Simulation summary

Formula & Space group & Case & Theory & Remark & Theoretical gap between filled and empty levels [eV] \\
\hline
Ag$_{2}$TlAlS$_{4}$ & I$\bar{4}$, tetragonal & Si dopant on an Al site ($\mathrm{Si_{Al}}$), site fraction 1/4 & HSE06 & doubtful: a missing or small moment may come from starting with too little spin, or none & 0.000 \\